GaIn₂P₃ (0 1 0) in Imm2, No. 44 (thickness t = 18.2 Å) was studied in HSE06@PBE, where its ionisation energy equals 5.4 eV.